r2SCAN+rVV10 predicts that the reaction B-O + H2O → B-OH + H-O of one molecule with one B-O bond in BPSG (Si28B6P4O75 model, Si:B:P = 14:3:2) (single typical bond, r = 1.37 Å, nearest neighbors 3 O for the attacked B and 1 B + 1 Si for the leaving O, θ = 138° at that O, molecule alongside but not yet reacted) (remark: the glass is a bond-switching model) has a B–O distance for the scissile bond (attacked to departing atom) of 1.38 Å, a distance of the molecule's oxygen atom from the attacked boron atom of 2.82 Å, a separation of the migrating hydrogen from the molecule-derived oxygen of 0.97 Å and a separation between the departing oxygen and the hydrogen being transferred of 4.07 Å.